First-principles data

At the r2SCAN+rVV10 level, a surface Si atom (bonded to 3 Co, and to N and Si of the adsorbate; 0.2 Å above the adsorbate-free surface's top heavy atom) beside reacted SiH3(NiPr2) (split into C6H16NSi (on Co and Si) and H (on Co and Si)) on pristine CoSi2(111) terminated by a complete Si–Co–Si triple layer (coverage = 0.91/nm2) (remark: other products may be lower) shows a shortest Si-Co bond distance of 2.26 angstrom, a maximum Si–Co bond length of 2.33 angstrom, a Si(surface)-N(adsorbate) bond distance of 2.17 angstrom and a d(Si–Si) to the adsorbate of 2.59 angstrom.